Simulation summary

crystal & space group & method & magnetization M [μ_B/atom] \\
\hline
UCoO4 & Imma & r²SCAN+U & 0.00 \\